Calculated properties

According to DFT-PBE, the (010) surface plane of monoclinic W3GeSi5 (Cm) (9.1-Å-thick slab) has a work function of 4.23 eV. According to AM05, the (100) surface of GeAs (I4mm) (13.1 Å film) has a work function of 4.73 eV.